We ran PBE on a free-standing 2D crystal of Bi2Se3 (+2% biaxial strain in its plane) and found that its mean distance to the nearest neighbour is 2.940 Å, its height between the outermost atoms is 6.890 Å, its shortest distance from Se to its first shell of neighbours is 2.894 Å and its longest distance from Se to its first shell of neighbours is 3.123 Å.

We ran PBEsol on trigonal ordered Sc0.5Ga0.5N [P3m1, trigonal] (+1.8% shear strain between [11-20] and [0001]) and found that its mean distance to the nearest neighbour is 1.993 Å, its shortest distance from N to its first shell of neighbours is 1.945 Å and its longest distance from N to its first shell of neighbours is 2.123 Å.

We ran LDA on MoC [P63/mmc] (on the lattice of MoN) and found that its mean distance to the nearest neighbour is 2.150 Å and its mean distance from the C site to its 6 nearest neighbours is 2.150 Å.

When orthorhombic WHfO4 [Cmmm, orthorhombic] (on the lattice of WTiO4) is calculated with PBEsol, the mean distance to the nearest neighbour is 1.957 Å and the mean distance from the Hf site to its 6 nearest neighbours is 2.002 Å.

When calcite-type MgCO3 (+3% biaxial strain in the (0001) plane, other dimensions held) is calculated with PBE, the mean distance to the nearest neighbour is 1.480 Å, the shortest distance from C to its first shell of neighbours is 1.304 Å and the longest distance from C to its first shell of neighbours is 1.304 Å.

We ran PBEsol on CuAu-ordered GaSb0.5As0.5 (on the lattice of Al2SbAs) and found that its mean distance to the nearest neighbour is 2.538 Å and its mean distance from the Ga site to its 4 nearest neighbours is 2.567 Å.

We ran PBEsol on rhombohedral BaCdC2O6 [R-3m, rhombohedral] (on the lattice of BaMgC2O6) and found that its mean distance to the nearest neighbour is 1.526 Å and its mean distance from the Cd site to its 6 nearest neighbours is 2.168 Å.

We ran PBE on orthorhombic Ba3HfTi2O9 [Pmm2, orthorhombic] (+2.4% biaxial strain in the (100) plane, other dimensions held) and found that its mean distance to the nearest neighbour is 2.142 Å, its shortest distance from Ba to its first shell of neighbours is 2.831 Å and its longest distance from Ba to its first shell of neighbours is 3.123 Å.

When orthorhombic ScTaGa2As2 [F222, orthorhombic] (+1.5% biaxial strain in the (100) plane, other dimensions held) is calculated with PBEsol, the mean distance to the nearest neighbour is 2.700 Å, the shortest distance from Ta to its first shell of neighbours is 2.729 Å and the longest distance from Ta to its first shell of neighbours is 2.964 Å.

We ran PBE+D3(BJ) on WMoS4 [R3m] (+2.4% biaxial strain in the (0001) plane, other dimensions held) and found that its mean distance to the nearest neighbour is 2.421 Å, its shortest distance from S to its first shell of neighbours is 2.418 Å and its longest distance from S to its first shell of neighbours is 2.425 Å.

We ran PBEsol on a free-standing 2D crystal of Nb2Se2STe (on the lattice of Mo2Se2STe) and found that its mean distance to the nearest neighbour is 2.527 Å, its height between the outermost atoms is 3.827 Å and its mean distance from the Nb site to its 6 nearest neighbours is 2.593 Å.

We ran r2SCAN+D3(BJ) on monoclinic TaMo3S5Te3 [Pm, monoclinic] (+2.4% uniaxial strain along [100], other dimensions held) and found that its mean distance to the nearest neighbour is 2.501 Å, its shortest distance from S to its first shell of neighbours is 2.390 Å and its longest distance from S to its first shell of neighbours is 2.478 Å.

We ran PBEsol on orthorhombic K2CrO4 [Cmcm, orthorhombic] (on the lattice of Ag2CrO4) and found that its mean distance to the nearest neighbour is 1.804 Å and its mean distance from the K site to its first shell of neighbours is 2.354 Å.

When a free-standing 2D crystal of MoS2 (+1.5% biaxial strain in its plane) is calculated with LDA, the mean distance to the nearest neighbour is 2.386 Å, the height between the outermost atoms is 3.071 Å, the shortest distance from Mo to its first shell of neighbours is 2.386 Å and the longest distance from Mo to its first shell of neighbours is 2.386 Å.

When orthorhombic Fe2Co3PtNi2 [Pmmm, orthorhombic] (-3% biaxial strain in the (001) plane, other dimensions held) is calculated with PBEsol, the mean distance to the nearest neighbour is 2.423 Å, the shortest distance from Ni to its first shell of neighbours is 2.422 Å and the longest distance from Ni to its first shell of neighbours is 2.514 Å.

We ran PBEsol on hexagonal MnFeGe [P6_3/mmc, hexagonal] (+6.75% shear strain between [1-100] and [0001]) and found that its mean distance to the nearest neighbour is 2.387 Å, its shortest distance from Mn to its first shell of neighbours is 2.486 Å and its longest distance from Mn to its first shell of neighbours is 2.729 Å.

We ran LDA on alpha-GaPO4 (+3.6% biaxial strain in the (0001) plane, other dimensions held) and found that its mean distance to the nearest neighbour is 1.582 Å, its shortest distance from Ga to its first shell of neighbours is 1.810 Å and its longest distance from Ga to its first shell of neighbours is 1.818 Å.

When tetragonal Y2CoNiO6 [P4mm, tetragonal] (on the lattice of Bi2CoNiO6) is calculated with PBEsol, the mean distance to the nearest neighbour is 1.966 Å and the mean distance from the Y site to its first shell of neighbours is 2.421 Å.

We ran PBEsol on rhombohedral Co3SeGe2S [R3m, rhombohedral] (on the lattice of Co3SeSn2S) and found that its mean distance to the nearest neighbour is 2.304 Å and its mean distance from the Ge site to its first shell of neighbours is 2.699 Å.

When a free-standing 2D crystal of Sn2Pt2S4Te3Se (+4.5% uniaxial strain along a shortest lattice vector, other dimensions held) is calculated with PBEsol, the mean distance to the nearest neighbour is 2.530 Å, the height between the outermost atoms is 3.504 Å, the shortest distance from Te to its first shell of neighbours is 2.663 Å and the longest distance from Te to its first shell of neighbours is 2.919 Å.

We ran PBEsol on orthorhombic HfZr5N6 [Pmmm, orthorhombic] (+5.4% shear strain between [010] and [100]) and found that its mean distance to the nearest neighbour is 2.262 Å, its shortest distance from Zr to its first shell of neighbours is 2.269 Å and its longest distance from Zr to its first shell of neighbours is 2.303 Å.

When monoclinic PdAuSn6Bi2 [P2, monoclinic] (+2.4% biaxial strain in the (100) plane, other dimensions held) is calculated with PBEsol, the mean distance to the nearest neighbour is 2.854 Å, the shortest distance from Pd to its first shell of neighbours is 2.805 Å and the longest distance from Pd to its first shell of neighbours is 2.910 Å.

When L12 SiNi3 (on the lattice of PtNi3) is calculated with PBEsol, the mean distance to the nearest neighbour is 2.545 Å and the mean distance from the Si site to its 12 nearest neighbours is 2.545 Å.

We ran PBE on Au [Fm-3m] (remark: doubtful) and found that its mean distance to the nearest neighbour is 2.952 Å and its mean distance from the Au site to its 12 nearest neighbours is 2.952 Å.